Computed values

Crystal, Space group, System, Theory, Remark, Smallest-magnitude principal value of the ¹⁷O hyperfine tensor [MHz], ¹⁷O principal hyperfine coupling constant (middle by magnitude) [MHz], ¹⁷O A-tensor eigenvalue of largest magnitude [MHz], Core-polarisation term of the isotropic ¹⁷O HFCC [MHz]
anatase titanium dioxide, I4_1/amd, "substitutional vanadium on the Ti site, charge 0, spin 1/2, about Cs symmetry, nucleus: O with 1 V at 1.87 Å and 2 Ti at 1.97 to 1.98 Å, 1.87 Å from the atom with the most spin", HSE06, -, -4.08, 4.99, 10.5, -1.83
HZO, Pc, "C-Mg pair (C_O–Mg_Hf), polar orthorhombic phase, Hf and Zr in alternate (001) planes, charge +1, spin 1/2, on the O site with 2 Hf and 1 Zr at a mean 2.11 Å, about C1 symmetry, nucleus: O with 1 C at 1.38 Å, 1 Mg at 2.12 Å, 1 Zr at 2.31 Å and 1 Hf at 2.67 Å, 1.38 Å from the atom with the most spin", HSE06, this charge is never the stable one, 1.51, 2.93, -57.4, 15.0
alpha-alumina, -, "Zn-vacancy pair (Zn_Al–V_Al), charge -2, spin 1, about C1 symmetry, nucleus: O with 4 Al at 1.85 to 2.08 Å, 2.29 Å from the atom with the most spin", HSE06, -, -5.42, -5.50, -39.9, 9.34
alpha-quartz silica, -, "Hf-Cu pair (Hf_Si–Cu_i), charge +2, spin 1/2, about C1 symmetry, nucleus: O with 1 Si at 1.67 Å, 1 Cu at 1.89 Å and 1 Hf at 2.02 Å, 1.89 Å from the atom with the most spin", HSE06, -, -17.4, -17.5, -54.3, 9.03
beta-Ga2O3, C2/m, "Ag on Ga's site, charge 0, spin 1, on the Ga site with 6 O at a mean 2.00 Å, about Cs symmetry, nucleus: O with 2 Ga at 1.81 to 1.82 Å and 1 Ag at 2.08 Å, 2.08 Å from the atom with the most spin", HSE06, -, -34.6, -34.9, -70.2, 9.03
monoclinic hafnium oxide, P2_1/c, "Ba-Cu pair (Ba_Hf–Cu_i), charge +1, spin 1, about C1 symmetry, nucleus: O with 1 O at 2.04 Å and 4 Hf at 2.14 to 2.75 Å, 4.88 Å from the atom with the most spin", HSE06, -, 0.95, 1.85, -127, 36.8
monoclinic ZrO2, P21/c, "F on O's site next to interstitial F, charge -1, spin 1/2, on the O site with 3 Zr at a mean 2.09 Å, about C1 symmetry, nucleus: O with 4 Zr at 2.13 to 2.30 Å, 2.3 Å from the atom with the most spin", HSE06, -, 1.40, 2.46, -7.84, 1.60
hafnium silicate, I4_1/amd, "Al-Si pair (Al_Si–Si_Hf), charge -2, spin 1/2, about C1 symmetry, nucleus: O with 1 Si at 1.59 Å and 1 Hf at 2.07 Å, 2.75 Å from the atom with the most spin", HSE06, -, -48.6, -48.8, -62.0, 2.63
hexagonal lanthanum oxide, P-3m1, "Hf-vacancy pair (Hf_La–V_La), charge -1, spin 1/2, about C1 symmetry, nucleus: O with 1 Hf at 2.09 Å, 1 O at 2.20 Å and 2 La at 2.41 to 2.56 Å, part of the defect, 2.2 Å from the atom with the most spin", HSE06, this charge is never the stable one; not fully relaxed, 2.87, 4.22, -215, 63.3
rutile germanium dioxide, -, "substitutional Cu on the Ge site, charge -2, spin 1/2, about C2h symmetry, nucleus: O with 2 Ge at 1.79 Å and 1 Cu at 2.05 Å, 2.05 Å from the atom with the most spin, mean of 2 alike", HSE06, -, -0.47, -0.66, -5.72, 0.61
MgO, Fm-3m, "Ga on Mg's site next to a vacancy of Mg, charge +1, spin 1, about C2v symmetry, nucleus: O with 6 Mg at 2.08 to 2.14 Å, 2.95 Å from the atom with the most spin, mean of 4 alike", HSE06, -, 1.37, 1.38, -5.70, 1.87
cubic indium oxide, -, "substitutional Cd on the In site, charge 0, spin 1/2, on the In site with 6 O at a mean 2.19 Å, about C2 symmetry, nucleus: O with 1 Cd at 2.14 Å and 3 In at 2.19 to 2.24 Å, with the most spin, mean of 2 alike", HSE06, -, 11.4, 11.8, -112, 36.4
tetragonal strontium titanate, -, "substitutional Ir on the Ti site, charge +2, spin 3/2, about C1 symmetry, nucleus: O with 2 Ti at 1.91 to 2.01 Å and 2 Sr at 2.70 to 2.72 Å, 4.31 Å from the atom with the most spin, mean of 6 alike", HSE06, some of the distortion may be the host's own, 0.17, 0.20, -1.36, 0.35